We ran a mean-field microkinetic model on r2SCAN+rVV10//rev-vdW-DF2 (worse than guessing on published processes) on thermal ALD of Mo on Mo(110) using Mo(acac)3 and HCOOH (doses: 10 Pa for 2 s then 100 Pa for 10 s, with 5 s purges, acac: acetylacetonate) (remark: this model missed its lab check; the precursor already loosens a ligand as it lands; the model has no sink for the precursor's carbon, so any that stays limits growth; saturation is unsure, as dense layers rebuild the surface; self-limited growth, with solid MoO2 favoured) and found that its net Mo growth per cycle (300 °C) is 0.27 atoms/nm² and its net Mo growth per cycle (400 °C) is 1.2 atoms/nm².